DFT results

DFT (r2SCAN) gives AuSn₅P₄ [I4/mmm] a 5d-projected electron count per Au site in the occupied bands of 9.6, a band center ε_5d − E_F of occupied Au states of -5.06 eV, a 5s-projected electron count per Sn site in the occupied bands of 1.6, a band center ε_5s − E_F of occupied Sn states of -6.88 eV, a 5p-projected electron count per Sn site in the occupied bands of 2.2 and a 3p-projected electron count per P site in the occupied bands of 3.7.